DFT results

According to HSE06, Cd(CH4N2S)2(SCN)2 (P-1, No. 2) has a theoretical band gap Eg of 4.64 eV.
At the r2SCAN level, LaPdSn3 (Cmmm, No. 65) shows a resistivity–mean free path product along the worst axis of 83.5 ×10⁻¹⁶ Ω m².
At the r2SCAN level, CaCo2SiP (I4mm, No. 107) shows a plasma frequency ωp of 3.45 eV, a root-mean-square Fermi velocity of 3.72 ×10⁵ m/s, a figure of merit ρ0λ of 16.1 ×10⁻¹⁶ Ω m², a lowest free-carrier plasma energy of 3.31 eV, an ωp,max of 3.73 eV and a figure of merit ρλ along the optimal transport axis of 15.1 ×10⁻¹⁶ Ω m².
At the r²SCAN+rVV10 level, Rb3Ce2SnS6 (C2/m, No. 12) shows an elastic stiffness constant C11 of 81.1 GPa, an elastic stiffness constant C12 of 27.7 GPa, an elastic stiffness constant C13 of 27.0 GPa, an elastic stiffness constant C22 of 80.5 GPa, an elastic stiffness constant C23 of 26.9 GPa and an elastic stiffness constant C33 of 65.2 GPa.
At the r²SCAN+rVV10 shifted to the HSE06 gap level, C8H10N4O2 (P-1, No. 2) shows a theoretical blueshift of the absorption onset from the bandgap of 0.03 eV, a photon energy hν at the 10 per micron onset of direct absorption of 2.56 eV, a direct optical absorption coefficient α at λ = 589 nm of 0.00 per μm and an ideal solar cell efficiency η (thickness L = 0.5 μm, direct absorption) of 11.4 %.
At the r2SCAN level, Sr3Mg3Sn8 (Immm, No. 71) shows a C_abs/V of a small sphere in water (400–700 nm) of 15 μm²/μm³ and a C_abs/V of a small sphere in water (700–1350 nm) of 5.2 μm²/μm³.
According to r2SCAN, CaIr6Al12 (R-3m) has a distance between the nearest iridium and aluminum atoms of 2.48 angstrom and a distance between the nearest calcium and aluminum atoms of 3.28 angstrom.
At the HSE06 level, LiTl3Mn2Cl9 (P-3m1) shows a maximum magnitude of the atomic-sphere moment μ(Mn) of 4.20 Bohr magnetons.
According to r2SCAN, MnRuGe (P-62m, No. 189) has a ⟨V_Bader⟩(Mn) of 11.0 Å³, a ⟨V_Bader⟩(Ru) of 17.3 Å³ and a ⟨V_Bader⟩(Ge) of 14.8 Å³.
According to r²SCAN+rVV10, C34H32Cl4CuN6O2 (P-1, No. 2) has a magnetic polarization J of 0.014 T.
At the r²SCAN shifted to the HSE06 gap level, KLiTiS3 (C2/c, No. 15) shows an index of refraction for a-polarized light (589 nm) of 2.60, a real part of the refractive index for E ∥ b at 589 nm of 2.65 and a refractive index at 589 nm normal to the ab plane of 3.22.
According to r²SCAN shifted to the HSE06 gap, NaZnAsO4 (P63, No. 173) has a refractive index n (λ → ∞) of 1.66, an electronic part of the relative permittivity (εel) of 2.75, an index of refraction at 589 nm of 1.68, a Δn(λ → ∞) of 0.027, a 589 nm birefringence of 0.028 and a constringence of 46.